First-principles data

formula	symmetry	method	calculated E_gap [eV]
Na2Cr2TaSe6	#12	HSE	0.80
MgAl2O4	Cm	HSE	6.48
AgCrTiS4	Cm	HSE	1.01
Ga3HfBr7	Cm	HSE	3.09